Calculated properties

We ran r2SCAN, with independent particles on ScOsGe (P-62m, no. 189) and found that its film's extinction coefficient k at 365 nm is 3.01 and its film's refractive index n at 365 nm is 3.67.

We ran r2SCAN, with independent particles on Nb8Mo6O7 (P4/mmm, no. 123) and found that its film's extinction coefficient k at 365 nm is 2.66 and its film's refractive index n at 365 nm is 2.86.

We ran r2SCAN+U with the gap of HSE06, with independent particles on Rh2WO6 (Pbcn) and found that its film's extinction coefficient k at 365 nm is 1.71 and its film's refractive index n at 365 nm is 3.24.

We ran r2SCAN with the gap of HSE06, with independent particles on Bi2SeS2 (Pnma) and found that its film's extinction coefficient k at 365 nm is 2.61 and its film's refractive index n at 365 nm is 4.34.

When TaIrSi (F-43m, no. 216) is calculated with r2SCAN+rVV10 with the gap of HSE06, with independent particles, the film's extinction coefficient k at 365 nm is 2.02 and the film's refractive index n at 365 nm is 5.02.

We ran r2SCAN with the gap of HSE06, with independent particles on CaMgSi (Pnma, no. 62) and found that its film's extinction coefficient k at 365 nm is 3.19 and its film's refractive index n at 365 nm is 2.64.

We ran r2SCAN+rVV10 with the gap of HSE06, with independent particles on NaLi7Mg4Cd4Bi8 (I-4m2) and found that its film's extinction coefficient k at 365 nm is 2.34 and its film's refractive index n at 365 nm is 4.11.

When Re4Os2Ir (Cmcm, no. 63) is calculated with r2SCAN, with independent particles, the film's extinction coefficient k at 365 nm is 3.99 and the film's refractive index n at 365 nm is 4.27.

When BiAsO (P21/m) is calculated with r2SCAN, with independent particles, the film's extinction coefficient k at 365 nm is 2.39 and the film's refractive index n at 365 nm is 3.19.

When Hf4Ni4Ga2SbAs (Pm, no. 6) is calculated with r2SCAN, with independent particles, the film's extinction coefficient k at 365 nm is 2.27 and the film's refractive index n at 365 nm is 2.72.

When FePtO2 (R-3m, no. 166) is calculated with r2SCAN+U, with independent particles, the film's extinction coefficient k at 365 nm is 2.15 and the film's refractive index n at 365 nm is 2.16.

We ran r2SCAN with the gap of HSE06, with independent particles on TmNb3O6 (P6322, no. 182) and found that its film's extinction coefficient k at 365 nm is 0.97 and its film's refractive index n at 365 nm is 3.33.